4H-carborundum, F substituting for C, 4H polytype, charge +2, spin 1/2, on the quasi-cubic site of C, about Cs symmetry, nucleus: Si with 3 C at 1.82 to 1.84 Å, with the most spin, mean of 2 alike
functional: DFT-HSE06
remark: this charge is never the stable one; the isotropic part lacks core polarization
weakest principal silicon-29 hyperfine coupling: -64.8 MHz
²⁹Si principal hyperfine coupling constant (intermediate in magnitude): -65.8 MHz
²⁹Si principal hyperfine coupling constant of largest magnitude: -159 MHz

elemental silicon (Si), Al on a lattice site adjacent to Al on a lattice site, charge -1, spin 1/2, about D3d symmetry, nucleus: Si with 3 Si at 2.34 to 2.35 Å and 1 Al at 2.40 Å, 2.4 Å from the atom with the most spin, mean of 6 alike
functional: DFT-HSE06
remark: the isotropic part lacks core polarization
weakest principal silicon-29 hyperfine coupling: -6.13 MHz
²⁹Si principal hyperfine coupling constant (intermediate in magnitude): -6.83 MHz
²⁹Si principal hyperfine coupling constant of largest magnitude: -14.8 MHz

sinoite (disilicon dinitride oxide), F substituting for O adjacent to H at an interstitial site, charge -1, spin 1/2, about Cs symmetry, nucleus: Si with 1 H at 1.76 Å, 3 N at 1.79 to 1.81 Å, 1 F at 1.90 Å and 1 Si at 2.47 Å, with the most spin, mean of 2 alike
functional: DFT-HSE06
remark: this charge is never the stable one; the isotropic part lacks core polarization
weakest principal silicon-29 hyperfine coupling: -251 MHz
²⁹Si principal hyperfine coupling constant (intermediate in magnitude): -254 MHz
²⁹Si principal hyperfine coupling constant of largest magnitude: -324 MHz

β-Si3N4 (space group P63/m), C on Si's site next to C on Si's site, charge -1, spin 1/2, about C1 symmetry, nucleus: Si with 4 N at 1.63 to 1.80 Å, 2.98 Å from the atom with the most spin
functional: DFT-HSE06
remark: this charge is never the stable one; the isotropic part lacks core polarization
weakest principal silicon-29 hyperfine coupling: -43.6 MHz
²⁹Si principal hyperfine coupling constant (intermediate in magnitude): -43.6 MHz
²⁹Si principal hyperfine coupling constant of largest magnitude: -51.6 MHz

alpha-quartz SiO2 (space group P3221), Mg on Si's site next to N on O's site, charge +2, spin 1/2, about C1 symmetry, nucleus: Si with 4 O at 1.59 to 1.70 Å, 2.71 Å from the atom with the most spin
functional: DFT-HSE06
remark: the isotropic part lacks core polarization
weakest principal silicon-29 hyperfine coupling: -13.2 MHz
²⁹Si principal hyperfine coupling constant (intermediate in magnitude): -13.6 MHz
²⁹Si principal hyperfine coupling constant of largest magnitude: -18.6 MHz

zinc-blende SiGe, P substituting for Ge adjacent to a Si-site vacancy, an ordered alloy, charge -1, spin 1, about C3v symmetry, nucleus: Si with 4 Ge at 2.40 Å, 6.17 Å from the atom with the most spin, mean of 3 alike
functional: DFT-HSE06
remark: the ground state is unsure; the isotropic part lacks core polarization
weakest principal silicon-29 hyperfine coupling: -3.76 MHz
²⁹Si principal hyperfine coupling constant (intermediate in magnitude): -3.96 MHz
²⁹Si principal hyperfine coupling constant of largest magnitude: -5.86 MHz